{"formula": "Ge3C4", "sg": "#12", "xc": "HSE06", "remark": "doubtful: it includes the strain energy of another functional's geometry", "formation energy [eV/atom]": 0.6}
{"formula": "SrGe2P2", "sg": "#166", "xc": "r2SCAN+rVV10", "formation energy [eV/atom]": -0.5}
{"formula": "intermetallic Cd4Co", "sg": "#72", "xc": "r²SCAN", "remark": "doubtful", "formation energy [eV/atom]": 0.2}
{"formula": "ordered Sn0.25Ge0.125Si0.625", "sg": "#38", "xc": "PET-MAD-S 1.6 (machine-learned potential)", "formation energy [eV/atom]": 0.1}
{"formula": "In2AlGaP2As2", "sg": "Ima2", "xc": "PBEsol+D3", "remark": "doubtful: it includes the strain energy of another functional's geometry", "formation energy [eV/atom]": -0.3}
{"formula": "intermetallic TaCrW", "sg": "#115", "xc": "PBEsol", "formation energy [eV/atom]": 0.0}
{"formula": "rubidium platinum arsenide (Rb4PtAs2)", "sg": "#166", "xc": "PET-OMat-S (machine-learned potential)", "formation energy [eV/atom]": -0.4}
{"formula": "InGeS3", "sg": "#162", "xc": "vdW-DF3-opt2", "formation energy [eV/atom]": -0.5}
{"formula": "TaSi5CGe5", "sg": "P3m1", "xc": "HSE06", "remark": "doubtful: it includes the strain energy of another functional's geometry", "formation energy [eV/atom]": 0.4}
{"formula": "ordered Zn0.75Hg0.25Se0.5Te0.5", "sg": "#38", "xc": "HSE06", "formation energy [eV/atom]": -0.6}
{"formula": "K2Ba2SbBi", "sg": "#99", "xc": "HSE06", "formation energy [eV/atom]": -0.8}
{"formula": "Tl4O5Te", "sg": "#87", "xc": "r²SCAN", "formation energy [eV/atom]": -1.0}
{"formula": "tin cadmium bromide (Sn2CdBr6)", "sg": "#162", "xc": "rev-vdW-DF2", "formation energy [eV/atom]": -1.0}
{"formula": "BaSiN2O8", "sg": "#12", "xc": "LDA", "remark": "doubtful: it includes the strain energy of another functional's geometry", "formation energy [eV/atom]": -1.6}
{"formula": "ordered Ga0.2Al0.8P0.8As0.2", "sg": "#82", "xc": "r2SCAN+D3(BJ)", "remark": "doubtful: it includes the strain energy of another functional's geometry", "formation energy [eV/atom]": -0.7}
{"formula": "intermetallic Hf5Al", "sg": "#189", "xc": "r²SCAN", "formation energy [eV/atom]": -0.1}